| formula | space group | method | formation energy from the elements [eV atom⁻¹] |
|---|---|---|---|
| Sr2Sb2O2S3 | P-1 | r²SCAN | -1.7 |
| AlNi$_2$CoCa$_2$ | No. 63 | GGA-PBE | -0.2 |